Ba2Rh2Ga [R-3m, No. 166]
functional: r2SCAN
volume: 33 Å³/atom

AlSiTe3 [C2/m, No. 12], +1.5% biaxial (001) strain at constant perpendicular cell length
functional: rVV10
calculated smallest direct gap: 1.052 eV

TiRh2Al [P4/mmm]
functional: MS-PBEl
formation energy: -1.0 eV/atom

ZrGe4SiN8 [R3m]
functional: r2SCAN
calculated band gap: 1.8 eV

AgCd2InSe2S2 [Fmm2]
functional: PET-OMat-S+D3(BJ) (machine-learned potential)
remark: without LO-TO splitting
highest zone-center phonon: 295 cm-1

Bi4TeSO12 [C222, No. 21]
functional: r2SCAN+D3(BJ)-ATM
volume: 14 Å³/atom

Pb3Ge2Si [Imm2, No. 44]
functional: PBEsol
density of states within about 0.2 eV of the Fermi level: 0.145 states/eV per atom
shear modulus (Hill average): 20.74 GPa
Young's modulus (Hill average): 53.64 GPa
Poisson's ratio (Hill average): 0.293
longitudinal speed of sound in a polycrystal: 3.143 km/s
transverse speed of sound in a polycrystal: 1.700 km/s

ordered Ga0.5Al0.5P [P2/m, No. 10]
functional: GFN1-xTB (tight binding)
volume: 23 Å³/atom

WMoVC3 [P-6, No. 174]
functional: HSE06
formation energy: -0.2 eV/atom

Ca6HfSe7S [I4mm, No. 107]
functional: LDA
volume: 25 Å³/atom

Mg2CoAl3 [P63/mmc]
functional: LDA
calculated band gap: 0.0 eV

HfZrCo2Zn [Imm2], +2.25% uniaxial strain along [010], other dimensions held
functional: HSE06
density of states within about 0.2 eV of the Fermi level: 0.537 states/eV per atom
energy relative to the unstrained cell: 6.384 meV/atom
uniaxial stress, positive in tension: 5.773 GPa